{"formula": "reconstruction of clean monoclinic HfO2(001) in which 2 F were then put in place of O at 8.5 per nm²", "case": "recoil ejection of HfF5 from the surface, kick away from the surface along its normal, on HfF5 as a whole incl. bridging ligands, 1 Hf-O, 1 Hf-F and 5 F-Hf anchoring bonds, Hf 1.57 Å below the topmost atom, 1.06 nm² cell, 0 K", "xc": "r2SCAN molecular dynamics", "remark": "not checked against measurements", "estimated outward kinetic energy of the ejected HfF5 after a recoil of 20 eV [eV]": 3.72}
{"formula": "3C-carborundum", "case": "silicon self-interstitial, 3C polytype, charge +2, spin 1, about C3v symmetry, nucleus: C with 4 Si at 1.82 to 1.90 Å, 3.66 Å from the atom with the most spin, mean of 9 alike", "xc": "r2SCAN on HSE06 geometries", "remark": "the ground state is unsure; the cell is far too small for this state", "net unpaired spin inside the atomic Voronoi polyhedron [electrons]": 0.008}
{"formula": "beta-trisilicon tetranitride", "case": "substitutional iridium on the silicon site, charge -2, spin 1/2, about C1 symmetry, nucleus: Si with 4 N at 1.63 to 1.75 Å, 3.16 Å from the atom with the most spin", "xc": "PBEsol on HSE06 geometries", "remark": "the ground state is unsure; the isotropic part lacks core polarization", "A_iso(²⁹Si) [MHz]": -9.73, "silicon-29 dipolar hyperfine coupling constant (A∥ − A_iso)/2 [MHz]": -1.14}
{"formula": "wurtzite AlN", "sg": "P63mc", "case": "Si on Al's site next to a vacancy of N, net spin 1 μB at charge +3 and 0 μB at charge +2, in a metastable form at charge +3", "xc": "r2SCAN", "remark": "one charge is never the lowest (negative U); the pair isn't bound at some charges; one charge would lose its carrier to a band; this method missed its lab check", "trap level E_t − E_v (2+/3+) [eV]": -0.09, "trap depth E_c − E_t (2+/3+) [eV]": 4.99}
{"formula": "Si dangling bond (backed by two Si and one O) with added O near the interface of SiO2 on Si0.75Ge0.25(001) strained to Si", "case": "0.8 Å from interface 2 on the Si0.75Ge0.25 side", "xc": "r2SCAN", "remark": "one site in one model; a lower structure may be missing; the passivant also bonds to other atoms; the same calculation in HSE06 missed its lab check", "thermodynamic charge-state transition energy (0/-1) from the valence band top of Si0.75Ge0.25 [eV]": 0.05}
{"formula": "bare anatase TiO2(001)", "case": "recoil ejection of O from the surface, kick along the outward normal to the O atom, which has 3 O-Ti bonds to the surface and lies 0.92 Å below the highest atom, 1.28 nm² cell at 0 K", "xc": "r2SCAN+rVV10 on r2SCAN geometries", "remark": "not checked against measurements", "E_removal (neutral O to infinite separation, unrelaxed) [eV]": 8.67}
{"formula": "otherwise H-saturated Si(110) surface", "case": "gain peak (mostly the Si-H stretch of SiH bonded to three Si) in the infrared difference spectrum (after less before, reacting groups only, field normal to the surface, 20 cm-1 line width) of the step Ge2H6(g) → GeH3* + GeH3* (at two bonded surface atoms (bare Ge and bare Ge)), slab model with a cell area of 1.3 nm²", "xc": "r2SCAN+rVV10", "remark": "the product may have lower forms", "harmonic vibrational frequency [cm-1]": 2177}
{"formula": "prereaction complex for the ligand exchange TaH3(CH3O)2(g) + BH3(g) → TaH4(CH3O)(g) + BH2OCH3(g)", "case": "spin singlet", "xc": "ωB97X-D3(BJ)", "boron–oxygen distance for the bond that the reaction forms [Å]": 3.23, "MBO(B–O) for the bond formed during the reaction": 0.00}
{"formula": "amorphous GeSe2", "case": "one HF molecule, at one cell's bottleneck, centred 2.61 Å from the nearest atom of the undisturbed glass, closest contact H to Se 2.14 Å", "xc": "rev-vdW-DF2 on r2SCAN+rVV10 geometries", "remark": "not checked against measurements; a learned potential made the glass", "permeation barrier (highest point on the lowest-barrier path through the glass, relative to the free gas) [eV]": 0.07, "E_TS − E_min for diffusion (TS: highest point of the easiest path through the glass, min: lowest-energy site) [eV]": 0.41}
{"formula": "the reaction Rh(acac)(cod)* → Rh(CH3C(O)CHC(CH2)O)(cod)* + H* on Rh(211) precovered with 7.9 O per nm²", "case": "1.78 nm² cell, acac: acetylacetonate, cod: 1,5-cyclooctadiene", "xc": "rev-vdW-DF2", "remark": "this method missed its lab check on clean surfaces' barriers; the surface itself rearranges", "reaction barrier measured from the adsorbed reactant [eV]": 1.40}
{"formula": "H-covered Ge(110) with one adatom bound to each topmost Ge", "case": "etch step (*Ge)(*GeH)2GeF + HF(g) + HF(g) → (*GeH)2GeF2 + *GeH + HF(g) (HF breaking the Ge-Ge back bond, with a second HF as the proton's relay), lateral cell size: 1.36 nm²", "xc": "transition-state theory on HSE06-D3(BJ)//r2SCAN+rVV10 with a ωB97M-V cluster correction", "remark": "r2SCAN+rVV10 missed its lab check on barriers; the relay never takes the proton", "log10 of the rate constant in s⁻¹ for reaction from the adsorbed state at 25 °C": -20.6, "log10 of the rate constant in s⁻¹ for reaction from the adsorbed state at 250 °C": -6.5, "log10 of the rate constant in s⁻¹ for reaction from the adsorbed state at 600 °C": 1.0}
{"formula": "clean (010) face of orthorhombic NiSi (Pnma, shortest axis b)", "case": "F atom (bonded to Ta; F-Ta 1.86 Å; one of 2 alike) of intact adsorbed TaF5, at a coverage of 0.89/nm²", "xc": "r2SCAN on r2SCAN+rVV10 geometries", "remark": "the thin slab distorts; the surface is metastable, as it has a lower form; partly dissociated, with a bond stretched by over 18%; at best metastable, as a reacted form is lower", "Q_Bader of F (ground state) [e]": -0.60, "net Bader charge of the core-ionized fluorine atom, core-hole charge included [e]": 0.04, "Bader electron gain ΔN of the adsorbate in response to core ionization (overestimates the transferred charge)": 0.75, "spread of the F 1s initial-state shifts across like atoms (highest minus lowest) [eV]": 0.27}
{"formula": "C-for-Si substitution in the near-interface region of the SiO2/4H-SiC(1-100) stack", "case": "5.6 Å into the 4H-SiC from interface 2, at a site bonded to 4 C, Fermi level at the VBM of 4H-SiC, against graphite and Si", "xc": "r2SCAN", "remark": "one site in one model; not checked against measurements", "formation energy for a defect charge of 0 [eV]": 3.91}
{"formula": "solid Hf(C5Me5)2H2", "case": "molecular crystal, space group P21212, 8 formula units per primitive cell, hypothetical packing copied from the Zr analogue", "xc": "PBE0-D4//rev-vdW-DF2", "remark": "the same calculation in rev-vdW-DF2 missed its lab check on differences between like compounds", "static energy of sublimation ΔE_sub, phonons and molecular vibrations excluded [kJ/mol]": 100.6, "enthalpy of sublimation at 298 K, estimated as the static sublimation energy minus 2RT [kJ/mol]": 95.7, "DFT-D4 dispersion term in the electronic sublimation energy [kJ/mol]": 114.6}
{"formula": "NiCl2(10-14)", "case": "ligand transfer Cl* + SiI(CH3)3 → I* + SiCl(CH3)3, which hands I to a top Ni atom (originally bonded to 5 Cl), 1.44 nm² cell", "xc": "transition-state theory on rev-vdW-DF2//r2SCAN+rVV10", "remark": "r2SCAN+rVV10 missed its lab check on barriers", "log10 of the rate constant (s⁻¹) from the adsorbed state at 150 °C": 1.1, "log10 of the rate constant (s⁻¹) from the adsorbed state at 250 °C": 3.3, "log10 of the rate constant (s⁻¹) from the adsorbed state at 350 °C": 4.7}
{"formula": "gaseous WFCl2", "case": "name: dichlorofluorotungsten", "xc": "binary-encounter-Bethe (BEB) theory on Hartree-Fock orbitals with an ωB97M-V threshold", "remark": "not checked against measurements", "σ_ion (total, electron impact, 10 eV) [Å²]": 0.0900}